{"compound": "Mg6SnO8", "space_group": "Fm-3m", "system": "at 300 K", "method": "r2SCAN", "ω at 50% κ_ph accumulation [cm⁻¹]": 98, "ω at 90% κ_ph accumulation [cm⁻¹]": 265}